Calculations on LiBeP in P4/nmm, tetragonal (element: P) with an NMR calculation (GIPAW in r²SCAN-L) yield a largest span Ω of the ³¹P shielding tensor of 100 ppm.

With an NMR calculation (GIPAW in r²SCAN-L), we obtain for Be5P4F10 in P-4m2, tetragonal (element: P) a largest span Ω of the ³¹P shielding tensor of 425 ppm.